{"formula": "HfZrBi(110)", "sg": "I4mm", "case": "thickness t = 7.9 Å", "xc": "DFT-r2SCAN", "⟨d_NN⟩ [Å]": 3.039, "film thickness t from the outermost nuclear positions [Å]": 6.006, "closest atom–atom distance [Å]": 2.981}
{"formula": "PbO₂(100)", "sg": "Pnma", "case": "thickness t = 12.2 Å", "xc": "DFT-r2SCAN", "⟨d_NN⟩ [Å]": 2.193, "film thickness t from the outermost nuclear positions [Å]": 10.24, "closest atom–atom distance [Å]": 2.164}
{"formula": "Ge₉C(100)", "sg": "Imm2", "case": "thickness t = 3.8 Å", "xc": "DFT-r2SCAN", "⟨d_NN⟩ [Å]": 2.205, "film thickness t from the outermost nuclear positions [Å]": 2.984, "closest atom–atom distance [Å]": 1.871}
{"formula": "β-SnTe(112̄0)", "case": "thickness t = 17.8 Å", "xc": "DFT-PBEsol", "⟨d_NN⟩ [Å]": 3.006, "film thickness t from the outermost nuclear positions [Å]": 15.67, "closest atom–atom distance [Å]": 2.977}
{"formula": "TaCo5", "sg": "Cmmm", "case": "(100) surface, 5.3 Å film", "xc": "DFT-r2SCAN", "⟨d_NN⟩ [Å]": 2.464, "film thickness t from the outermost nuclear positions [Å]": 3.765, "closest atom–atom distance [Å]": 2.373}
{"formula": "NaAlSe2", "sg": "I4/mcm", "case": "(100) surface, 11.3 Å film", "xc": "DFT-HSE06", "⟨d_NN⟩ [Å]": 2.589, "film thickness t from the outermost nuclear positions [Å]": 10.39, "closest atom–atom distance [Å]": 2.406}
{"formula": "B₄P₂AsSb(010)", "sg": "Cm", "case": "thickness t = 5.0 Å", "xc": "DFT-HSE06", "⟨d_NN⟩ [Å]": 1.932, "film thickness t from the outermost nuclear positions [Å]": 4.022, "closest atom–atom distance [Å]": 1.711}
{"formula": "SrRhGa(100)", "sg": "P4/nmm", "case": "thickness t = 4.4 Å", "xc": "DFT-r2SCAN", "⟨d_NN⟩ [Å]": 2.606, "film thickness t from the outermost nuclear positions [Å]": 2.631, "closest atom–atom distance [Å]": 2.448}
{"formula": "AuAsTe(100)", "sg": "C2/m", "case": "thickness t = 11.5 Å", "xc": "DFT-r2SCAN", "⟨d_NN⟩ [Å]": 2.523, "film thickness t from the outermost nuclear positions [Å]": 10.35, "closest atom–atom distance [Å]": 2.440}
{"formula": "Gd₂OS₂(010)", "sg": "P2₁/c", "case": "thickness t = 10.4 Å", "xc": "DFT-PBEsol", "⟨d_NN⟩ [Å]": 2.399, "film thickness t from the outermost nuclear positions [Å]": 9.813, "closest atom–atom distance [Å]": 2.144}
{"formula": "Rh3Pt", "sg": "P63/mmc", "case": "(0001) surface, 4.4 Å film", "xc": "DFT-r2SCAN", "⟨d_NN⟩ [Å]": 2.647, "film thickness t from the outermost nuclear positions [Å]": 2.312, "closest atom–atom distance [Å]": 2.625}
{"formula": "LaPtPdIn(112̄0)", "sg": "P6̄m2", "case": "thickness t = 11.5 Å", "xc": "DFT-r2SCAN", "⟨d_NN⟩ [Å]": 2.809, "film thickness t from the outermost nuclear positions [Å]": 9.339, "closest atom–atom distance [Å]": 2.691}